{"formula": "amorphous SiO2 with 4.1×10¹⁴ OH/cm²", "case": "H2O adsorbed on a full inhibitor layer of butylphosphonic acid (bound by BuPO3H2 + OH* → PC4H10O3* + H2O; 3.4 per nm²), 1.45 nm² cell, gas at 10 Pa", "xc": "transition-state theory on optB88-vdW//r2SCAN+rVV10", "remark": "r2SCAN+rVV10 missed its lab check on layers' densities and losses; one patch of a glass that a learned potential made; the slab has a lower form", "log10 of the equilibrium fractional coverage by the intact molecule at 250 °C, ignoring reactions": -3.4}
{"formula": "bare TiN(100)", "case": "MoCl5 adsorbed on a full inhibitor layer of hexafluoroacetylacetone (enol) (bound by Hhfac → C5HO2F6* + ½ H2; 2.8 per nm²), less one molecule per cell,, 1.78 nm² cell, gas at 10 Pa", "xc": "transition-state theory on rev-vdW-DF2//r2SCAN+rVV10", "remark": "not checked against measurements; its electronic state is in doubt; with estimated vibrations", "log10 of the equilibrium fractional coverage by the intact molecule at 400 °C, ignoring reactions": 0.0}
{"formula": "W(110) (clean surface)", "case": "tetrakis(ethylmethylamido)hafnium adsorbed on a full inhibitor layer of butanethiol (bound by BuSH → C4H9* + S* + ½ H2; 2.7 per nm²), 1.48 nm² cell, gas at 10 Pa", "xc": "transition-state theory on optB88-vdW//r2SCAN+rVV10", "remark": "not checked against measurements; its electronic state is in doubt; with estimated vibrations", "log10 of the equilibrium fractional coverage by the intact molecule at 250 °C, ignoring reactions": -4.4}
{"formula": "Ru(0001) (clean surface)", "case": "HfCl4 adsorbed on a full inhibitor layer of benzenethiol (bound by PhSH → C6H5* + S* + ½ H2; 1.9 per nm²), less one molecule per cell,, 1.57 nm² cell, gas at 10 Pa", "xc": "transition-state theory on optB88-vdW//r2SCAN+rVV10", "remark": "not checked against measurements; with estimated vibrations", "log10 of the equilibrium fractional coverage by the intact molecule at 250 °C, ignoring reactions": 0.0}
{"formula": "amorphous Si3N4 with surface densities of 4.3 NH2 and 4.3 NH per nm²", "case": "MoCl5 adsorbed on a full inhibitor layer of benzotriazole (bound by benzotriazole + NH2* → C6H4N3* + NH3; 3.4 per nm²), 1.16 nm² cell, gas at 10 Pa", "xc": "transition-state theory on optB88-vdW//r2SCAN+rVV10", "remark": "not checked against measurements; one patch of a glass that a learned potential made; the slab has a lower form; with estimated vibrations", "log10 of the equilibrium fractional coverage by the intact molecule at 400 °C, ignoring reactions": -6.6}
{"formula": "Mo(110) (clean surface)", "case": "benzaldehyde adsorbed, 1.12 nm² cell, gas at 10 Pa", "xc": "transition-state theory on r2SCAN+rVV10", "log10 of the equilibrium fractional coverage by the intact molecule at 250 °C, ignoring reactions": 0.0}
{"formula": "amorphous Al2O3 with 7.2×10¹⁴ OH/cm²", "case": "benzotriazole adsorbed, 1.11 nm² cell, gas at 10 Pa", "xc": "transition-state theory on HSE06-D3(BJ)//r2SCAN+rVV10", "remark": "not checked against measurements; includes a surface proton's move; one patch of a glass that a learned potential made; the slab has a lower form", "log10 of the equilibrium fractional coverage by the intact molecule at 250 °C, ignoring reactions": -0.4}